crystal; case; functional; remark; result
β-Si3N4; P_Si-P_Si pair, net spin 1 μB at charge +1 and 0 μB at charge 0, in a metastable form at charge 0; HISS; one charge is never the lowest (negative U); "mass-weighted displacement ΔQ between the charge states (+1/0) 2.42 amu^½ Å; largest displacement of an atom between the charge states (+1/0) 0.49 Å"
germanium interstitial in amorphous Cu50Zr50; relaxed from the largest voids, mean over sites; PBEsol on r²SCAN geometries; "not checked against measurements; a learned potential made the glass"; solution energy (against bulk Ge) -1.02 eV
the reaction HfCpCl3* + H* → HfCl3* + CpH* on Si-terminated HfSi(210) (axes b < c < a); -; r²SCAN+rVV10//rev-vdW-DF2; "the same calculation in rev-vdW-DF2 missed its lab check; only an estimate, as no saddle converged"; activation barrier from the separately adsorbed reactants 2.48 eV
polar orthorhombic (Pca21) ZrO2 with Sr on 3.12% of the cation sites, compensating vacancies on 1.56% of the O sites and uncompensated vacancies on 1.56% of the O sites; stress-free, one quasi-random Zr31SrO62 cell, single domain, axis 1 the long one and 3 along the polarization as counted from fluorite; DFT-LDA; not checked against measurements; "piezoelectric constant e33 -1.86 C/m²; piezoelectric constant e31 -0.78 C/m²; piezoelectric constant e32 -1.65 C/m²; piezoelectric constant e15 -0.08 C/m²; piezoelectric constant e24 0.76 C/m²"